DFT results

Compound	Theory	Remark	Decadic logarithm of an upper limit on the probability that a collision results in reaction at 100 °C in the high-pressure limit	Decadic logarithm of an upper limit on the probability that a collision results in reaction at 200 °C in the high-pressure limit	Decadic logarithm of an upper limit on the probability that a collision results in reaction at 300 °C in the high-pressure limit	Decadic logarithm of an upper limit on the probability that a collision results in reaction at 400 °C in the high-pressure limit
the gas-phase protolysis TaF5 + CH3SH → Ta(CH3S)F4 + HF	collision-limit rate theory on ωB97M-V//ωB97X-D3(BJ)	this method missed its lab check on rates; no saddle was found, and the real rate may be far lower	-9.8	-7.9	-6.6	-5.7